DFT results

## Ni substituting for Si at the Σ11 (113)[1$\bar{1}$0] symmetric tilt grain boundary in fluorite CoSi$_2$, areal solute density 1.07 atoms/nm²
RPBE results
remark: not checked against measurements
energy of segregation from the same kind of site in bulk CoSi$_2$ to the most stable site (negative if bound): -1.26 eV